First-principles data

## InGa7Se7S [P3m1], -1% uniaxial strain along [11-20]
PBE+D3(BJ) results
mean transverse strain: 0.224 %